First-principles data

At the LAK on r2SCAN geometries level, an O atom (bonded to 1 In, 1 Ga and 1 Zn; to 2 In, 1 Ga and 1 Zn without the defect; 2.52 Å from the defect) at an O vacancy with one H 2.9 Å away (charge -1; as H on metal; the missing O was bonded to 2 In, 1 Ga and 1 Zn; the metals nearest to the vacant site are Ga at 1.6 Å, In at 1.9 Å, Zn at 2.3 Å, In at 2.3 Å and Zn at 3.0 Å) in a-In–Ga–Zn–O with cation ratio In:Ga:Zn = 2:1:1 (remark: such values missed their lab check; a learned potential made the glass; it may ionize in a larger cell; metals trap two of the electrons, and in HSE06 such forms are almost never as stable as charge +1) shows a ¹⁷O quadrupole coupling constant (C_Q) of 5.50 MHz.
According to r²SCAN, an O atom (bonded to 3 In; 3.70 Å from the defect) at an O vacancy holding two H (charge 0; as two H on metals; the missing O was bonded to 4 In; nearest metals In at 1.9 Å, In at 2.1 Å, In at 2.4 Å, In at 2.6 Å and In at 3.4 Å) in indium zinc oxide (amorphous, 2 In per 1 Zn) (remark: such values missed their lab check; a learned potential made the glass) has a ¹⁷O quadrupole coupling constant (C_Q) of 3.58 MHz and a η_Q of 0.27.
According to LAK on r2SCAN geometries, an O atom (bonded to 1 In and 3 Zn; 3.69 Å from the defect) at an O vacancy (charge +2; the missing O was bonded to 2 In, 1 Ga and 1 Zn; nearest metals In at 2.3 Å, In at 2.5 Å, Ga at 2.5 Å, Zn at 2.5 Å and In at 3.3 Å) in a-In–Ga–Zn–O with cation ratio In:Ga:Zn = 1:2:1 (remark: such values missed their lab check; a learned potential made the glass) has a ¹⁷O quadrupole coupling constant (C_Q) of -2.12 MHz.
According to HSE06 on r2SCAN geometries, an O atom (bonded to 1 In and 2 Ga at 1.82 to 2.17 Å) in indium gallium oxide (amorphous, 1 In per 2 Ga) (non-defective cell, melt-quench realization 3) (remark: such values missed their lab check; a learned potential made the glass) has a ¹⁷O quadrupole coupling constant (C_Q) of 4.50 MHz.
At the r²SCAN level, an O atom (bonded to 4 In at 2.07 to 2.55 Å) in indium zinc oxide (amorphous, 5 In per 1 Zn) (non-defective cell, melt-quench realization 3) (remark: such values missed their lab check; a learned potential made the glass) shows a ¹⁷O quadrupole coupling constant (C_Q) of 3.53 MHz and a η_Q of 0.51.
According to HSE06 on r2SCAN geometries, an O atom (bonded to 1 Ga and 2 Zn; 3.79 Å from the defect) at an O vacancy holding two H (charge 0; as two H on metals; the missing O was bonded to 2 Ga and 1 Zn; nearest metals Zn at 1.7 Å, Ga at 2.3 Å, Ga at 2.3 Å, Zn at 3.4 Å and Ga at 3.4 Å) in gallium zinc oxide (amorphous, 1 Ga per 2 Zn) (remark: such values missed their lab check; a learned potential made the glass) has a ¹⁷O quadrupole coupling constant (C_Q) of 4.53 MHz.
According to HSE06 on r2SCAN geometries, an O atom (bonded to 2 Ga and 2 Zn; 2.98 Å from the defect) at an O vacancy holding one H (charge +1; as H on metal; the missing O was bonded to 2 Ga and 1 Zn; nearest metals Ga at 1.8 Å, Zn at 2.0 Å, Ga at 3.1 Å, Ga at 3.5 Å and Zn at 3.6 Å) in amorphous Ga-Zn oxide (Ga:Zn = 1:1) (remark: such values missed their lab check; a learned potential made the glass) has a ¹⁷O quadrupole coupling constant (C_Q) of 2.22 MHz.
At the HSE06 on r2SCAN geometries level, an O atom (bonded to 4 In; 3.22 Å from the defect) at an O vacancy holding one H (charge -1; as H on metal; the missing O was bonded to 2 In, 1 Ga and 1 Zn; nearest metals Ga at 2.1 Å, In at 2.1 Å, Zn at 2.5 Å, In at 2.5 Å and In at 3.6 Å) in a-In–Ga–Zn–O with cation ratio In:Ga:Zn = 3:2:1 (remark: such values missed their lab check; a learned potential made the glass; metals trap two of the electrons, and in HSE06 such forms are almost never as stable as charge +1; includes a lasting rearrangement of the glass) shows a ¹⁷O quadrupole coupling constant (C_Q) of 2.43 MHz.
According to LAK on r2SCAN geometries, an O atom (bonded to 2 In and 1 Ga; 3.37 Å from the defect) at an O vacancy holding two H (charge 0; as two H on metals; the missing O was bonded to 2 In and 2 Ga; nearest metals Ga at 2.0 Å, Ga at 2.0 Å, In at 2.6 Å, In at 2.6 Å and Ga at 3.5 Å) in indium gallium oxide (amorphous, 2 In per 1 Ga) (remark: such values missed their lab check; a learned potential made the glass) has a ¹⁷O quadrupole coupling constant (C_Q) of 4.53 MHz.
At the r²SCAN level, an O atom (of a hydroxyl; neighbours Ga at 1.85 Å (which has 4 O), Zn at 2.00 Å (4 O); H at 0.974 Å; 0.97 Å from the defect) at interstitial H (charge +1; as a hydroxyl; nearest metals Ga at 2.4 Å, Zn at 2.5 Å, Ga at 3.2 Å, Ga at 3.3 Å and In at 3.4 Å) in a-InGaZnO₄ cooled at a rate of 270 × 10¹² K/s (remark: such values missed their lab check; a learned potential made the glass) shows a ¹⁷O quadrupole coupling constant (C_Q) of -6.34 MHz and a η_Q of 0.55.
At the r²SCAN level, an O atom (bonded to 1 In and 2 Ga; 3.66 Å from the defect) at interstitial H (charge +1; as a hydroxyl; nearest metals Ga at 2.2 Å, In at 2.6 Å, In at 2.6 Å, In at 2.7 Å and In at 2.7 Å) in amorphous In-Ga oxide (In:Ga = 3:1) (remark: such values missed their lab check; a learned potential made the glass) shows a ¹⁷O quadrupole coupling constant (C_Q) of 4.89 MHz and a η_Q of 0.58.
At the HSE06 on r2SCAN geometries level, an O atom (bonded to 1 Ga and 3 Zn at 1.90 to 2.13 Å) in amorphous Ga-Zn oxide (Ga:Zn = 1:5) (defect-free, quenched sample 7) (remark: such values missed their lab check; a learned potential made the glass) shows a ¹⁷O quadrupole coupling constant (C_Q) of -3.94 MHz.
According to r²SCAN, an O atom (bonded to 2 In, 1 Ga and 1 Zn at 1.91 to 2.40 Å) in a-In–Ga–Zn–O with cation ratio In:Ga:Zn = 10:1:1 (non-defective cell, melt-quench realization 7) (remark: such values missed their lab check; a learned potential made the glass) has a ¹⁷O quadrupole coupling constant (C_Q) of -2.44 MHz and a η_Q of 0.45.
At the LAK on r2SCAN geometries level, an O atom (bonded to 3 In and 1 Zn; 4.00 Å from the defect) at interstitial H (charge +1; as a hydroxyl; nearest metals In at 2.5 Å, In at 2.6 Å, Ga at 2.6 Å, Zn at 2.7 Å and In at 2.7 Å) in a-In–Ga–Zn–O with cation ratio In:Ga:Zn = 2:1:3 (remark: such values missed their lab check; a learned potential made the glass) shows a ¹⁷O quadrupole coupling constant (C_Q) of 2.20 MHz.
At the HSE06 on r2SCAN geometries level, an O atom (bonded to 4 In; 3.15 Å from the defect) at an O vacancy with one H 2.9 Å away (charge -1; as H on metal; the missing O was bonded to 3 In and 1 Zn; the metals nearest to the vacant site are In at 1.9 Å, In at 2.1 Å, Zn at 2.2 Å, In at 2.2 Å and In at 3.6 Å) in a-In–Ga–Zn–O with cation ratio In:Ga:Zn = 4:1:1 (remark: such values missed their lab check; a learned potential made the glass; it may ionize in a larger cell; metals trap two of the electrons, and in HSE06 such forms are almost never as stable as charge +1; the sign means little, as η is near 1) shows a ¹⁷O quadrupole coupling constant (C_Q) of -1.43 MHz.
At the r²SCAN level, an O atom (bonded to 1 In and 2 Ga at 1.82 to 2.11 Å) in a-In–Ga–Zn–O with cation ratio In:Ga:Zn = 1:3:2 (non-defective cell, melt-quench realization 6) (remark: such values missed their lab check; a learned potential made the glass) shows a ¹⁷O quadrupole coupling constant (C_Q) of 4.23 MHz and a η_Q of 0.30.